DFT results

r²SCAN run on FeB-type titanium monosilicide (space group Pnma) finished: volume = 14.7 Å³ per atom